Nb3Ru4Ta (I4/mmm, No. 139) by RPA@r²SCAN (remark: doubtful: the cell and its end members may not have kept one structure) => ΔE_mix vs. P4/mmm TaRu and P4/mmm NbRu -29.78 meV/atom